[rev-vdW-DF2] cubic LaPt(110) surface (No. 225), film 12.6 angstroms in thickness: surface energy = 1.2 J/m2
[MACE-MPA-0 (machine-learned potential)] Fe5B2Si (Fmmm), Ge substituting for Si, 1 in 4: energy of substitution = 1.0 eV
[PBEsol] monoclinic NbCrTe5 (No. 11): minimum atomic pair distance r_min = 2.669 Å
[PBEsol] monoclinic Ru2Ir3Co2(100) surface (No. 12), film 4.3 angstroms in thickness: density of states N(E) averaged over approximately EF ± 0.2 eV = 1.527 states/eV per atom, spin polarization near the Fermi level = -15.53 %, maximum atom-resolved spin moment = 1.664 μB
[r2SCAN] orthorhombic Na2C2PN (No. 25): density = 1.635 g/cc, average nearest-neighbor distance = 1.795 Å, mean nearest-neighbour distance of N = 1.175 Å, mean nearest-neighbour distance of P = 1.571 Å
[PBEsol+DMFT] CoNi, (001) film, about 8 Å thick ({10-11} on the underlying hexagonal axes), with Fe for the outermost Co: largest paramagnetic-state d-shell local moment at long times = 2.518 μB, largest instantaneous d-shell moment m_inst = 2.749 μB
[PBEsol] BeCdSe2 (P-4m2), neutral Cd vacancy, 32-atom cell (remark: doubtful: the moment doesn't fit the electron count, so bands are partly filled on this k-mesh): total magnetization of the cell = 1.548 μB, maximum atom-resolved spin moment = 0.172 μB
[r2SCAN] monoclinic Gd2SiO5 (No. 14), Sm-on-Gd substitution (9-fold site), 1/8 substitution: total magnetization of the cell = 54 μB, maximum atom-resolved spin moment = 6.873 μB
[r2SCAN] tetragonal CrIr5(110) surface (No. 123), film 7.6 angstroms in thickness: net magnetization = 0.3 Bohr magnetons per atom
[PBEsol] tetragonal LaPd5Ag2 (No. 139): C33 = 170.4 GPa, C44 = 67.13 GPa, polycrystalline Poisson's ratio ν (Hill average) = 0.357, aggregate compressional wave velocity VP = 4.244 km s⁻¹, transverse elastic wave velocity in the polycrystal = 1.999 km s⁻¹, Debye temperature from elastic wave velocities = 261.8 K
[optB86b-vdW] Cr3Si-type Nb3Si, Ta-on-Nb substitution, 1/24 substitution: density of states N(E) averaged over approximately EF ± 0.4 eV = 1.086 states/eV per atom
[MS2] monoclinic Mg2SnGe2O8 (No. 12) (remark: doubtful: it includes the strain energy of another functional's geometry): heat of formation = -2.0 eV/atom
[PBEsol] ScInAl, (11-20)-oriented film, approximately 14 Å thick, with Cd on the outermost Al sites: density of states N(E) averaged over approximately EF ± 0.2 eV = 0.613 states/eV per atom
[r2SCAN] rhombohedral Nb6C3N (No. 146), P-on-C substitution (site 1 of 3), 1/12 substitution: density of states N(E) averaged over approximately EF ± 0.4 eV = 0.414 states/eV per atom
[r2SCAN] monoclinic Sr5N2S2 (No. 12): hole conductivity effective mass (directional harmonic mean) = 2.303 m0, shear modulus (VRH average) = 26.28 GPa, Hill-averaged Young's modulus = 67.55 GPa, polycrystalline Poisson's ratio ν (Hill average) = 0.285, aggregate compressional wave velocity VP = 4.744 km s⁻¹
[r2SCAN] VMo (P4/nmm), (100) surface, 12.2 Å film: work function Φ = 3.9 eV